Computed values

Sr₃Pd₃Si [P1̄] by DFT-HSE06 -> N(E) within ~0.4 eV of E_F 0.374 states/eV per atom